Computed values

compound & symmetry & case & functional & remark & result \\
\hline
F diffusion along the Σ5 (001) twist grain boundary in bcc W & - & - & RPBE & the same calculation in r2SCAN missed its lab check & relative stability of substitutional F (energy above the lowest-energy F state there) 0.30 eV; relative stability of the F interstitial (energy above the lowest-energy F state there) 0.00 eV \\
alpha-quartz germanium dioxide & - & aluminum incorporated on the germanium sublattice adjacent to silicon incorporated on the germanium sublattice (Al_Ge–Si_Ge), charge 0, spin 1/2, about C1 symmetry, nucleus: Ge with 4 O at 1.72 to 1.82 Å, 1.82 Å from the atom with the most spin & DD-PBE0 on HSE06 geometries & HSE06, which gave the structure, may spread the hole too far & ⁷³Ge NQCC (eQV_zz/h) -41.5 MHz; spin-up minus spin-down electron count in the atom's Voronoi cell -0.008 electrons \\
amorphous SrTiO3 & - & reaction Sr-O + NH3 → Sr-NH2 + H-O of one molecule with one Sr-O bond, at one 2.54 Å bond picked for a low transition state, with the attacked Sr bonded to 6 O, and the leaving O to 1 Ti and 3 Sr at angles of 98°, 109° and 133° to the bond & r2SCAN+rVV10 & a learned potential made the glass; other bonds change too; the attacked bond doesn't fully break & zero-point energy correction to the transition-state energy relative to the free gas and the empty glass 0.00 eV; ΔZPE of reaction (vs. free molecule + bare glass) 0.10 eV \\
aqueous [Pd(HSO4)(H2O)3]⁺ & - & square planar, singlet, ligand bound by 1 sulfuryl O, protonated at sulfuryl O; ligand, in any protonation state: sulfate & B3LYP-D4/C-PCM with no outer waters & - & sulfuryl O–Pd bond distance 2.022 angstrom; r_min(Pd–O_water) 2.037 angstrom; longest Pd–water bond distance 2.050 angstrom \\
cubic yttrium oxide & - & oxygen self-interstitial (O_i), M_tot = 0 μ_B at q = 0, M_tot = 1 μ_B at q = -1, metastable state at q = 0 & HSE06 & a lower electronic state was found; one charge is never the lowest (negative U); one vibration describes it poorly; from an extrapolated curve; such barriers missed their lab check, and real ones can be far lower & Marcus barrier height for electron trapping at the defect with charge 0 0.01 eV \\
ZrO2(-111) (monoclinic phase, bare surface) & - & reaction Zr* + 2 In(CH3)3(g) → [2 In in Zr's place, with 2 CH3 adsorbed]* + Zr(CH3)4(g) at a top Zr atom (originally bonded to 6 O), surface area of 1.33 nm² per cell & rev-vdW-DF2//r2SCAN+rVV10 & not checked against measurements; a state may be metastable & reaction energy of the conversion 3.10 eV \\
trimolybdenum silicide & Pm-3n, #223 & hafnium diffusion by exchange with a vacancy, substitutional on the Mo site, paired with V_Mo & r2SCAN & this method missed its lab check & activation energy for diffusion with a frozen-in vacancy concentration 3.18 eV \\
Al(N(CH3)2)3* → Al(N(CH3)2)2* + N(CH3)2* step on Al3Sc(111) with mixed Al/Sc termination and a preadsorbed Br layer of 7.9 atoms nm⁻² & - & in-plane cell area 2.03 nm² & RPBE//rev-vdW-DF2 & the surface itself rearranges; the layer rearranges into a higher form than its reference, and a lower one may exist; only an estimate, as no saddle converged; the reactant is unbound in this method, so this means little & forward barrier Ea,fwd, referenced to the adsorbed reactant 2.81 eV \\
amorphous In-Zn-O with In:Zn = 1:1 & - & O atom (bonded to 2 In and 1 Zn; to 3 In and 1 Zn without the defect; 3.70 Å from the defect) at an O vacancy with one H 3.6 Å away (charge -1; as H on metal; the missing O was bonded to 1 In and 3 Zn; the metals nearest to the vacant site are In at 2.0 Å, Zn at 2.1 Å, In at 2.4 Å, In at 2.6 Å and Zn at 3.1 Å) & r2SCAN & such values missed their lab check; a learned potential made the glass; it may ionize in a larger cell; metals trap two of the electrons, and in HSE06 such forms are almost never as stable as charge +1; the sign means little, as η is near 1 & nuclear quadrupole coupling constant C_Q of ¹⁷O 4.40 MHz; asymmetry parameter η of the electric field gradient tensor 0.92 \\
bare Ir(111) & - & band of the symmetric C-H stretch of CH3 bonded to C (the higher in wavenumber of 2 such; one mode per cell) at the reacting site after the step ZnEt2 → ZnEt* + Et*, 1.0 nm² cell & PBEsol & the product may have lower forms & ⟨d⟩ of the stretching bonds 1.106 angstrom \\
first-order saddle point along the gas-phase oxidative-addition pathway from RhH(PF3)3 + SiH2Cl2 to RhH(SiH2Cl)Cl(PF3)3 & - & on the singlet potential energy surface & ωB97X-D3(BJ) & - & r_Si–Cl (breaking bond) 2.18 angstrom; Mayer bond index of the breaking Si···Cl bond 0.82; distance between the Rh and Si atoms of the bond being made 2.66 angstrom; Mayer bond order of the forming Rh-Si bond 0.42; distance between the Rh and Cl atoms of the bond being made 2.46 angstrom; Mayer bond order of the forming Rh-Cl bond 0.50 \\
α-cristobalite SiO2(101) at a surface fluorine density of 4.9 nm⁻² & - & ligand transfer F* + Zn(acac)2 → acac* + ZnF(acac), which hands acac to a top Si atom (originally bonded to 3 O and 1 F), surface area of 1.63 nm² per cell & RPBE//r2SCAN+rVV10 & not checked against measurements & adsorption energy before reaction (negative if bound) 0.53 eV; reaction energy at infinite separation of both reactants and products 1.42 eV \\